{"compound": "hydroxylated monoclinic ZrO2(-111), with 4.5 bridging OH per nm²", "system": "bis(ethylcyclopentadienyl)ruthenium adsorbed on a full inhibitor layer of acetylacetone (enol) (bound by Hacac + OH* → C5H7O2* + H2O; 3.0 per nm²), less one molecule per cell,, 1.33 nm² cell", "method": "transition-state theory on r²SCAN+rVV10", "remark": "not checked against measurements; the reference layer relaxed to a lower form; with estimated vibrations", "Arrhenius activation energy for molecular desorption (250 °C) [eV]": 0.80, "log10 of the attempt frequency for molecular desorption in s⁻¹ at 250 °C": 18.2, "common logarithm of k_des in s⁻¹ for the molecularly adsorbed species leaving intact at 150 °C": 8.7, "common logarithm of k_des in s⁻¹ for the molecularly adsorbed species leaving intact at 250 °C": 10.6, "common logarithm of k_des in s⁻¹ for the molecularly adsorbed species leaving intact at 350 °C": 11.8}
{"compound": "Rh-for-Nb substitution in amorphous NbN", "system": "avg. over sites", "method": "PBEsol on r²SCAN geometries", "remark": "not checked against measurements; a learned potential made the glass; some hops end in hardly any well; sites were chosen for an easy hop of the host's atom", "migration barrier into a neighboring Nb vacancy [eV]": 0.84, "vacancy-hop activation energy relative to Nb self-diffusion (migration barrier difference minus binding energy) [eV]": -0.61}
{"compound": "CH3O-covered Al/Rh-terminated RhAl(110)", "system": "1.01 nm² of surface per periodic cell", "method": "optB88-vdW//rev-vdW-DF2", "remark": "not checked against measurements; the surface itself rearranges; may be far too high, as forms that rebuild the surface were set aside", "adlayer formation energy per adsorbate at 11.9 nm⁻², from CH4(g), H2O(g) and H2(g) [eV]": 0.58}
{"compound": "monoclinic HfO2(-111) hydroxylated to 2.3 bridged and 2.3 terminal OH groups/nm²", "system": "N atom (in C8H21HfN2O; bonded to 2 C and Hf) of the adsorbed product of the step O-Hf(NEt2)3* + H2O → O-Hf(NEt2)2(OH)* + HNEt2 (earlier: Hf(NEt2)4 binds at O-H and loses NEt2 as HNEt2), adsorbed at a surface density of 0.76 × 10¹⁴ per cm²", "method": "HSE06 ΔSCF on r²SCAN+rVV10 geometries", "remark": "its lab check passed, but had no case like this; the product may have lower forms", "BE(N 1s) relative to E_vac of the surface prior to adsorption (single-line experimental calibration) [eV]": 402.63}
{"compound": "interstitial H in amorphous InGaZnO4 (cooled at 3 K/ps)", "system": "168-atom sample no. 4", "method": "HSE06", "remark": "a learned potential made the glass; the activation energy is too high, to judge by measurements", "percolation threshold energy for long-range hopping above the most stable site, charge state +1 [eV]": 1.25}
{"compound": "interstitial H in amorphous In-Ga oxide (In:Ga = 1:1)", "system": "180-atom sample no. 1, Fermi level at the conduction band minimum, against ½H2", "method": "HSE06", "remark": "a learned potential made the glass; not checked against measurements; includes a lasting rearrangement of the glass", "formation energy of a hydroxyl with two nearby trapped electrons at the most stable site in charge state -1 [eV]": 0.32}
{"compound": "clean Ru(0001) surface", "system": "reaction [C2H3O2]* + HfI4 → I* + [C2H3O2]HfI3* at a full inhibitor layer of acetic acid (bound by AcOH → C2H3O2* + ½ H2; 7.6 per nm²), surface cell area 1.57 nm², p = 10 Pa", "method": "transition-state theory on optB88-vdW//r²SCAN+rVV10", "remark": "not checked against measurements; with estimated vibrations", "log10 of the first-order rate constant for reaction of the adsorbed species, in s⁻¹, at 250 °C": -5.7}
{"compound": "bixbyite indium oxide", "system": "substitutional Na impurity at the In site (Na_In), neutral defect on the C2 indium site", "method": "HSE06", "Na self-force constant along the softest principal axis [eV/Å²]": 4.9, "middle eigenvalue of the on-site force-constant matrix of Na [eV/Å²]": 7.0, "largest eigenvalue of the on-site force-constant matrix of Na [eV/Å²]": 7.8}
{"compound": "the reaction Rh(CH2CHCCH2)* → Rh* + CH2CHCCH2* on Rh(111)", "method": "harmonic transition-state theory on RPBE//rev-vdW-DF2", "remark": "the saddle has no imaginary mode on a rigid slab", "log10 of the forward rate constant in s⁻¹ at 200 °C": 9.1, "log10 of the forward rate constant in s⁻¹ at 300 °C": 9.8, "log10 of the forward rate constant in s⁻¹ at 400 °C": 10.2, "base-10 logarithm of the per-site reverse rate constant in s⁻¹ at 300 °C and unit coverages": 11.1}
{"compound": "YPd2Si2", "space_group": "I4/mmm", "system": "DFT-r2SCAN optimised crystal structure", "method": "r²SCAN + Boltzmann transport with a constant mean free path", "remark": "this method missed its lab check; the bands' parts of the mean Hall coefficient nearly cancel, so unequal scattering could change even its sign", "1/(e·abs(mean RH)) at 295 K [×10²² cm⁻³]": 11.9, "μ_Hall/ℓ (T = 295 K, MFP ℓ in nm) [cm²/Vs]": 0.465}
{"compound": "the reaction AlH2(CH3)* → AlH2* + CH3* on Al/Sc-terminated Al3Sc(111)", "method": "r²SCAN+rVV10//rev-vdW-DF2", "remark": "this method puts whole depositions too far uphill", "surface reaction energy ΔE, each adsorbate in its own cell [eV]": 0.23}
{"compound": "the reaction CCN* → CN* + C* on Si-terminated C54-TiSi2(111)", "method": "r²SCAN+rVV10//rev-vdW-DF2", "remark": "not checked against measurements; the surface itself rearranges", "surface reaction energy ΔE, each adsorbate in its own cell [eV]": 0.58}
{"compound": "(CH3)3CN* → CH3C(CH2)(CH3)N* + H* on the Si-terminated tetragonal WSi2(112) surface", "method": "rev-vdW-DF2", "carbon-hydrogen distance in the activated complex (bond being broken) [Å]": 1.95, "imaginary frequency of the transition state (magnitude, rigid slab) [1/cm]": 758, "net Bader charge of the adsorbate at the transition state [e]": -1.93, "zero-point energy contribution to the forward activation barrier [eV]": -0.20}
{"compound": "fourth intermediate in the aqueous cleavage of the Si-N bond of Si(NH2)3-N(SiH3)2 (a cluster model of silicon nitride) by HF with H3PO4", "system": "3 further explicit waters, etchant at 1 mol/L, its parts already together, associative path; at this point: adduct", "method": "ωB97M-V/SMD//B3LYP-D4", "Wiberg bond index of the Si–N bond to the leaving group": 0.46, "IAO atomic charge at the Si centre [e]": 1.77, "IAO partial charge of the leaving nitrogen atom [e]": -1.10}
{"compound": "W(C2H4)2(CO)4 as a crystalline solid", "system": "molecular crystal, space group Aea2, 2 formula units per primitive cell", "method": "r²SCAN+rVV10//rev-vdW-DF2", "remark": "the same calculation in rev-vdW-DF2 missed its lab check on differences between like compounds; melting and decomposition are ignored", "log10 of the -25 °C saturation vapor pressure in Pa": -1.4, "log10 of the 25 °C saturation vapor pressure in Pa": 1.4, "log10 of the 75 °C saturation vapor pressure in Pa": 3.4, "sublimation point at 1 Torr [K]": 314}
{"compound": "amorphous SiOCN with 11 at.% H (Si40O40N18C10H14 model)", "system": "reaction Si-O + HF → Si-F + H-O of one molecule with one Si-O bond, for cleavage of one typical 1.63 Å bond between the Si under attack (bound to 2 O, 1 N, 1 C) and the departing O (bound to 2 Si, bond angle 126°)", "method": "r²SCAN on r²SCAN+rVV10 geometries", "remark": "not checked against measurements; the glass is a bond-switching model", "encounter complex energy relative to the infinitely separated molecule and glass [eV]": -0.63}
{"compound": "Ge(100) (2×1) dimer surface, one SH and one H per dimer, SH on the same-side atom of successive dimers", "system": "reaction S-H* + SiMe3(NMe2) → S-SiMe3* + HNMe2 (first ligand exchange), cell cross-section 1.28 nm² parallel to the surface", "method": "r²SCAN+rVV10", "remark": "not checked against measurements", "E_ads of the unreacted molecule (negative = bound) [eV]": -0.59, "reaction energy from separated reactants to separated products [eV]": -0.44, "energy of the adsorbed products relative to the separated reactants, before desorption [eV]": -0.81, "product desorption energy [eV]": 0.36}
{"compound": "gaseous Cu2(C10H17N2)2 in the saturated vapor over solid Cu2(C10H17N2)2 (C10H17N2 has SMILES CC1(C)CC2CC(C)(C)[N-]C2=N1)", "system": "molecular crystal, space group Pbca, Z = 4", "method": "PBE0-D4//rev-vdW-DF2", "remark": "the same calculation in rev-vdW-DF2 missed its lab check on differences between like compounds; melting and decomposition are ignored; this method overstates metal-organics' vapor pressures, on average over tenfold", "equilibrium mole fraction at the temperature corresponding to a vapor pressure of 1 mmHg": 1}
{"compound": "GeSi3", "space_group": "P-4m2", "system": "substitutional Sn impurity at the Si site (Sn_Si), ordered alloy, 2g site coordinated by 2 Si and 2 Ge, mean distance 2.38 Å", "method": "DD-RSH-CAM", "remark": "this method missed its lab check", "only thermodynamically stable charge state [e]": 0.00}
{"compound": "rock salt Al0.83Sc0.17N with compensating vacancies on 2.08% of the cation sites and compensating vacancies on 2.08% of the N sites", "system": "zero pressure, one Al39Sc8N47 SQS", "method": "HSE06 on r²SCAN+rVV10 geometries", "remark": "the same calculation in r2SCAN+rVV10 missed its lab check", "energy referenced to the wurtzite polymorph [meV per formula unit]": 154.5}
{"compound": "the gas-phase dissociative ionization e⁻ + Ru(allyl)Br(CO)2 → Ru(allyl)(CO)2⁺ + Br + 2 e⁻", "method": "PBE0-D3(BJ)//ωB97X-D3(BJ)", "remark": "not checked against measurements", "minimum energy thermochemically required for the reaction at 0 K [eV]": 9.91}
{"compound": "*SiICH2CHCH2 → *SiCH2CHCH2 + *I on the Ni/Si-terminated NiSi(111) facet", "method": "harmonic transition-state theory on RPBE//rev-vdW-DF2", "remark": "a pose that displaces a surface atom is lower; the saddle has no imaginary mode on a rigid slab; the surface itself rearranges", "base-10 logarithm of the per-site reverse rate constant in s⁻¹ at 300 °C and unit coverages": 10.1}
{"compound": "F⁻-induced Si–Ge bond scission in the SiGe model cluster SiH(GeH3)2-GeH3 in water", "system": "associative pathway, 3 additional explicit waters, etchant concentration 1 mol/L", "method": "ωB97M-V/C-PCM//B3LYP-D4", "remark": "this method missed its lab check; ωB97M-V's barriers for Ge and SiGe are far above those from measured etch rates", "ΔG‡(25 °C, largest rise from reactants or any earlier minimum) [kJ/mol]": 84.4, "log10 of the per-bond transition state theory rate in s⁻¹ at 25 °C in 1 M etchant": -2.0}
{"compound": "clean Mo(110) surface", "system": "reaction Mo(NtBu)2(NMe2)2 → Mo(NtBu)(NMe2)2* + NtBu* (Mo(NtBu)2(NMe2)2 = bis(tert-butylimido)bis(dimethylamido)molybdenum), cell footprint 1.54 nm²", "method": "optB88-vdW//r²SCAN+rVV10", "remark": "not checked against measurements", "reaction energy from the separated reactants to the adsorbed products [eV]": -5.50}
{"compound": "boron nitride", "space_group": "F-43m", "system": "substitutional Ga impurity at the B site (Ga_B), with 1 × 10²⁰ cm⁻³ of charge-neutral defects", "method": "PBEsol (partly with r²SCAN force constants) + T-matrix and Boltzmann transport", "remark": "the same calculation in r2SCAN missed its lab check", "κ_lat(200 K) [W m⁻¹ K⁻¹]": 528, "κ_lat(400 K) [W m⁻¹ K⁻¹]": 320, "κ_lat(600 K) [W m⁻¹ K⁻¹]": 270}
{"compound": "a-Al2O3/a-InGaZnO4 stack", "system": "Al atom (bonded to 3 O at 1.72 to 1.77 Å and 1 N at 1.87 Å; bonded to the added N; 0.5 Å into the amorphous Al2O3 from the interface) at an O vacancy with added NH (charge +2; 1.4 Å into the amorphous InGaZnO4 from the interface) in a stack", "method": "HSE06", "remark": "one small model of the interface; includes a wider rearrangement of the stack; the passivant doesn't stay bonded at the defect", "IAO atomic charge of aluminum in the electronic ground state [e]": 1.30}
{"compound": "clean TiN(100) surface", "system": "surface Ti atom (bonded to 5 N, and to F of the adsorbate; level with the adsorbate-free surface's top heavy atom; Ti-N 2.03 to 2.24 Å, Ti-adsorbate F 2.03 Å; one of 2 alike) beside intact adsorbed WF6, adsorbed at a surface density of 0.86 × 10¹⁴ per cm²", "method": "RPBE ΔSCF on r²SCAN+rVV10 geometries", "remark": "its lab check passed, but had no case like this; its calibration, in a metal, may not carry over", "Ti 2p3/2 XPS peak position on a Fermi-referenced binding-energy scale calibrated with one measured line [eV]": 455.06}
{"compound": "gas-phase dissociative ionization e⁻ + tBuSH → CH3C(CH2)(CH3)SH + H⁺ + 2 e⁻", "system": "parent molecule: tert-butanethiol", "method": "CCSD(T)//ωB97X-D3(BJ)", "remark": "not checked against measurements", "minimum energy thermochemically required for the reaction at 0 K [eV]": 17.88}
{"compound": "hydroxylated α-cristobalite SiO2(101) with 4.9 single silanols per nm²", "system": "reaction O-Zr(C5H5)(NMe2)2* + O3 → O-Zr(C5H5)(NMe2)(NMeCH2-OOOH)* (oxidant's insertion; following O-H* + ZrCp(NMe2)3 → O-Zr(C5H5)(NMe2)2* + HNMe2; the grafted Zr is bonded to one O of the surface), cell cross-section 1.63 nm² parallel to the surface", "method": "transition-state theory on HSE06-D3(BJ)//r²SCAN+rVV10", "remark": "not checked against measurements; a lower path may exist; one determinant describes ozone poorly", "log10 of the number of barrier crossings per second per free site from the gas at 1 Torr, 100 °C": 3.4, "log10 of the number of barrier crossings per second per free site from the gas at 1 Torr, 200 °C": 2.9, "log10 of the number of barrier crossings per second per free site from the gas at 1 Torr, 300 °C": 2.6, "log10 of the number of barrier crossings per second per free site from the gas at 1 Torr, 400 °C": 2.4}
{"compound": "gas-phase dissociation AlCl(NHMe) → Al(NHMe) + Cl", "method": "r²SCAN-D4//ωB97X-D3(BJ)", "remark": "not checked against measurements", "D_0 [eV]": 3.66}
{"compound": "the gas-phase ion-pair formation e⁻ + AlH2Br → AlH2⁺ + Br⁻ + e⁻", "method": "PBE0-D3(BJ)//ωB97X-D3(BJ)", "remark": "not checked against measurements", "minimum energy thermochemically required for the reaction at 0 K [eV]": 8.29}
{"compound": "TiO2:Sc (α-PbO2 structure, 2 Sc_Ti and 1 V_O in the 16-f.u. cell)", "system": "most stable configuration found, fully relaxed cell", "method": "LDA", "remark": "the same calculation in r2SCAN+rVV10 missed its lab check; the rutile cell can't hold a distortion that may lower it; these methods wrongly put other TiO2 phases below rutile; the α-PbO2-type cell's phonons weren't tested", "relative energy (rutile = 0) [meV per formula unit]": 0.7}